r2SCAN+D3(BJ)-ATM predicts that the Zr_Sc defect (site 2 of 3) in monoclinic Sc₃InAl₂N₆ in No. 6 (1 in 6) has a substitution energy of 1.15 eV.
r2SCAN meta-GGA gives W substituting for Mo (next to 8 Mo and 4 Ru) in Mo5Ru8Co in Cm (1 in 15) a lattice constant a of 22.65 Å, a lattice constant b of 2.721 Å, a lattice constant c of 6.398 Å, a mean distance from the doped site to its 12 nearest neighbours of 2.761 Å and a change in volume per atom of 0.070 %.
GGA-PBEsol predicts that orthorhombic MgPt₄NiPd₃ in No. 42 has an energy of formation of -0.23 eV per atom.
r2SCAN meta-GGA predicts that monoclinic Rb₂SrZn₂Se₂S₂ in No. 8 has an energy of mixing from Rb2SrZn2S4 and Rb2SrZn2Se4 in the C2/m structure of 4.768 meV/atom.
DFT-LDA gives the Te_S defect (site 1 of 2) in rhombohedral Sc₈As₃SeS₄ in No. 166 (1 in 8) (remark: doubtful: it includes the strain energy of another functional's geometry) a substitution energy of 2.87 eV.
TPSS predicts that IrN2 in P21/c has a calculated band gap of 0.36 eV.
DFT-LDA predicts that a (0001) slab of Ir₄Co (about 11 Å thick ({111} on the underlying cubic axes)) has a calculated band gap of 0.00 eV.
HSE06 hybrid DFT gives a neutral H interstitial in Ti2Si3 in Fmmm (30-atom cell, Si-rich) (remark: doubtful: it includes the strain energy of another functional's geometry) a defect formation energy of 0.58 eV.
HSE06 hybrid DFT predicts that tetragonal Mg₄MnSTe₄ in No. 82 has a largest spin moment on one atom of 4.550 μB.
HSE06 hybrid DFT predicts that Cu2MnSiSe4 in I-42m has a calculated widest gap near the Fermi level of 1.822 eV, a calculated gap between filled and empty levels of 1.822 eV and a largest spin moment on one atom of 4.529 μB.
r2SCAN meta-GGA predicts that the Ca_Rh defect in tetragonal Ti₂Rh in No. 139 (1 in 9) has a density of states within about 0.4 eV of the Fermi level of 0.733 states/eV per atom.
AM05 predicts that the Mo_Pd defect in tetragonal PdNiGe in No. 129 (25% Mo) has a density of states within about 0.4 eV of the Fermi level of 0.641 states/eV per atom.